Calculated properties

SmNiB4 (No. 65) | DFT (r2SCAN) | ρ_calc 6.97 g/cm^3 | energy relative to competing phases 116 meV atom⁻¹ | density of states at the Fermi energy 0.32 per eV per atom
Sc2MgTiB4N2 (No. 160) | DFT (r2SCAN) | ρ_calc 3.88 g/cm^3 | energy relative to competing phases 139 meV atom⁻¹ | E_coh 6.02 eV/atom | density of states at the Fermi energy 0.24 per eV per atom
Sc7TiN8 (No. 225) | DFT (r2SCAN) | ρ_calc 4.46 g/cm^3 | energy relative to competing phases 1 meV atom⁻¹ | E_coh 6.59 eV/atom | density of states at the Fermi energy 0.12 per eV per atom
AgPdAuO4 (Pmc21) | DFT (r2SCAN) | ρ_calc 7.46 g/cm^3 | energy relative to competing phases 55 meV atom⁻¹ | E_coh 3.39 eV/atom
KBa2Bi2O7 (No. 139) | DFT (r2SCAN) | ρ_calc 6.91 g/cm^3 | energy relative to competing phases 22 meV atom⁻¹ | E_coh 4.33 eV/atom | density of states at the Fermi energy 0.10 per eV per atom
delta-WN (No. 187) | DFT (r2SCAN) | ρ_calc 16.13 g/cm^3 | energy relative to competing phases 326 meV atom⁻¹ | E_coh 6.53 eV/atom | density of states at the Fermi energy 0.49 per eV per atom [lab value: density 15940 kg/m³ (hexagonal)]
BaYMn2O5 (No. 129) | r2SCAN+U | ρ_calc 5.86 g/cm^3 | energy relative to competing phases -9 meV atom⁻¹ | density of states at the Fermi energy 0.07 per eV per atom
BiNb3S6 (P6322) | DFT (r2SCAN) | ρ_calc 5.40 g/cm^3 | E_coh 5.07 eV/atom
delafossite AgScO2 | r2SCAN+rVV10 | ρ_calc 5.63 g/cm^3 | energy relative to competing phases -24 meV atom⁻¹ | E_coh 5.80 eV/atom
Rb2ZrF5 (No. 123) | r2SCAN+rVV10 | ρ_calc 3.57 g/cm^3 | energy relative to competing phases 201 meV atom⁻¹ | E_coh 4.80 eV/atom
ReO2 (No. 136) | DFT (r2SCAN) | ρ_calc 11.14 g/cm^3 | energy relative to competing phases 141 meV atom⁻¹ | E_coh 5.84 eV/atom | density of states at the Fermi energy 0.33 per eV per atom [lab value: ReO2 (phase not stated): density 11.4 g/cm³ (orthorhombic)]
Cu3ZnPo4 (No. 121) | r2SCAN+rVV10 | ρ_calc 8.08 g/cm^3 | energy relative to competing phases 171 meV atom⁻¹ | E_coh 2.89 eV/atom | density of states at the Fermi energy 0.61 per eV per atom